crystal; symmetry; method; enthalpy of formation [eV/atom]
CuGaIrZn; F-43m, #216; HSE06 hybrid DFT; -0.17
CdSeTe3Zn3; R3m, #160; r2SCAN meta-GGA; -0.60